Compound	Space group	Case	Theory	Remark	Result
Cd₄S₄SeSn	Cm, No. 8	neutral sulfur vacancy (site 3 of 4), 30 atoms/cell	r2SCAN	doubtful: the average over energy may be far from the value at the Fermi level itself, and can even change the other way	near-Fermi-level density of states (DOS, window half-width ≈ 0.4 eV) 0.109 states/eV per atom
Ti4Pd5Zn	P4/mmm	Li substituting for Pd (site 3 of 3), 1 in 20	r2SCAN	-	substitutional energy 1.16 eV